{"compound": "WSe2", "system": "recoiling Se atom, 2H polytype, bonded to 3 W, 150-atom cell at 0 K, at r2SCAN+rVV10's lattice, kicked about 3° off [10-10], 65° from pointing at a bonded neighbour, on a line that passes 1.5 Å from the W atom 3.9 Å ahead, one trajectory after a recoil of 51.4 eV", "method": "RPBE on r2SCAN geometries", "remark": "not checked against measurements", "trajectory's peak potential energy above that of the defect-free crystal [eV]": 38.38}
{"compound": "reaction Ni(Me-amd)2* → Ni(Me-amd)* + Me-amd* on Al-terminated Ni2Al3(10-11)", "system": "Me-amd: N,N'-dimethylacetamidinate", "method": "optB88-vdW//rev-vdW-DF2", "remark": "this method puts whole depositions too far uphill", "reaction energy with each species adsorbed separately [eV]": -1.19}
{"compound": "gaseous SbCl3(py)", "system": "name: trichloro(pyridine)antimony", "method": "ωB97M-V//ωB97X-D3(BJ)", "remark": "not checked against measurements", "vertical IP [eV]": 9.39, "adiabatic ionization energy [eV]": 8.64, "vertical first electron affinity [eV]": 0.15, "adiabatic electron affinity (anion is a weakly bound complex of fragments) [eV]": 1.69, "vertical detachment energy of the anion (weakly bound fragments) [eV]": 3.85}
{"compound": "monoclinic zirconium oxide", "system": "Zr-site La (LaZr), charge +2, spin 3/2, about C1 symmetry, nucleus: Zr with 7 O at 2.03 to 2.33 Å, 9.43 Å from the atom with the most spin", "method": "HSE", "remark": "a lower, rearranged state exists; the isotropic part is numerically unsure by about 3 MHz; the isotropic part lacks core polarization", "smallest-magnitude principal value of the ⁹¹Zr hyperfine tensor [MHz]": -1.36, "zirconium-91 principal hyperfine coupling (intermediate in magnitude) [MHz]": -1.44, "⁹¹Zr principal hyperfine coupling constant of largest magnitude [MHz]": -5.64}
{"compound": "unsupported (100) nanosheet comprising 6 cationic layers of orthorhombic Pca21-HfO2", "system": "polarization axis c, 1×2 in-plane supercell, no surface passivation, 1 Hf replaced by Ca plus 1 O vacancy per 51 Å², substitution one cation layer below the outermost", "method": "r2SCAN on r2SCAN+rVV10 geometries", "remark": "the same calculation in r2SCAN+rVV10 missed its lab check; includes a move of the O vacancy to the surface; the doped film is only metastable with the dopants in the middle; includes a rearrangement of a face with the dopants in the middle", "E(Ca at site) − E(Ca at mid-film), negative if favorable [eV per Ca]": -0.653}
{"compound": "isolated Ti adatom on Al(100)", "method": "r2SCAN+rVV10 in VASP", "remark": "this method missed its lab check on barriers; functionals disagree on its spin", "activation energy for adatom hopping along the easiest direction [eV]": 0.953}
{"compound": "two-layer HfSSe on SnS2 heterostructure in the AbC BaC stacking, with S-Hf-Se sequence from the bottom in the top layer", "system": "site order bottom to top, uppercase = anion, coherently strained layers", "method": "r2SCAN+rVV10", "remark": "not checked against measurements", "total energy relative to the AbC AcB stacking [meV per unit cell]": -11.11, "interlayer separation measured between the facing planes of atoms [Å]": 3.048, "dipole potential step (upper vacuum relative to lower vacuum) [mV]": -35.8, "interlayer C-mode frequency (rigid-layer approximation) [cm-1]": 16.6, "rigid-layer breathing mode frequency [cm-1]": 31.2, "net electron gain of the top layer from the bottom layer [×10¹² cm⁻²]": -0.78}
{"compound": "rearranged form of amorphous HfO2 with F, then modified (added HF: 5.0 per nm²)", "system": "recoil ejection of H from the surface, kick along the outward normal to the H atom, which has 1 H-F bond to the surface and lies 2.36 Å below the highest atom, 1.19 nm² cell at 0 K, one trajectory after a recoil of 6.498 eV", "method": "r2SCAN molecular dynamics", "remark": "a learned potential made the glass", "magnetic moment from the spin density inside the H's atomic spheres at a simulation time of 1.56 fs [μB]": 0.00, "magnetic moment from the spin density inside the H's atomic spheres at a simulation time of 3.36 fs [μB]": 0.00, "magnetic moment from the spin density inside the H's atomic spheres at a simulation time of 5.95 fs [μB]": 0.17, "magnetic moment from the spin density inside the H's atomic spheres at a simulation time of 10.57 fs [μB]": 0.31, "magnetic moment from the spin density inside the H's atomic spheres at a simulation time of 17.32 fs [μB]": 0.36, "magnetic moment from the spin density inside the H's atomic spheres at a simulation time of 26.3 fs [μB]": 0.37}